{"formula": "HfZr3O8", "sg": "I-42m", "xc": "GGA-PBEsol", "ΔH_mix relative to HfO₂ (P42/nmc) and ZrO₂ (P42/nmc) [meV/atom]": 0.654}